First-principles data

GGA-PBE predicts that Cr₂AlVSe₆ in R3 has a largest spin moment on one atom of 3.360 μB.
GGA-PBE gives KMnS2 in C2/c a largest spin moment on one atom of 1.714 μB.